r2SCAN run on indium gallium oxide (amorphous, 1 In per 1 Ga), In atom (with a share of the trapped electrons; neighbours O at 2.11, 2.20, 2.24 and 2.33 Å; nearest metal In at 2.66 Å; 3.5 Å from the defect) at interstitial H (charge -1; as a hydroxyl; nearest metals Ga at 2.3 Å, Ga at 2.6 Å, In at 2.6 Å, Ga at 2.6 Å and In at 2.7 Å) (remark: such values missed their lab check, which had only other elements; a learned potential made the glass; metals trap two of the electrons, and in HSE06 such forms are almost never as stable as charge +1; includes a lasting rearrangement of the glass) finished: ¹¹⁵In nuclear quadrupole coupling constant (C_Q) = -270 MHz, EFG tensor asymmetry = 0.65
transition-state theory on ωB97M-V//r2SCAN+rVV10 run on Ge(100) (2×1) surface with two H per dimer, one on each dimer atom, reaction Ge-H* + GaMe3 → Ge-GaMe2* + CH4 (ligand exchange on a hydrogen-ended surface), cell cross-section 1.28 nm² parallel to the surface (remark: not checked against measurements) finished: log10 of the rate coefficient in s⁻¹ for crossing the barrier out of the adsorbed state at 300 °C = 2.0, log10 of the rate coefficient in s⁻¹ for crossing the barrier out of the adsorbed state at 400 °C = 3.5
binary-encounter-Bethe (BEB) theory on G0W0 levels//ωB97X-D3(BJ) run on gaseous Mn(OH), name: hydroxomanganese (remark: not checked against measurements) finished: maximum of the total ionization cross section σ_ion(E) for electron collisions = 6.31 Å², electron kinetic energy at the ionisation cross-section peak (E_peak) = 83 eV
r2SCAN+rVV10 run on orthorhombic Pca2_1 ZrO₂:Sr (3.12% of cation sites) with compensating vacancies on 1.56% and additional uncompensated vacancies on 3.12% of the O sites, no applied stress, one SQS realization with cell contents Zr₃₁SrO₆₁ (remark: not checked against measurements) finished: isotropic aggregate bulk modulus, (KV + KR)/2 = 196 GPa, Hill shear modulus, GH = 96 GPa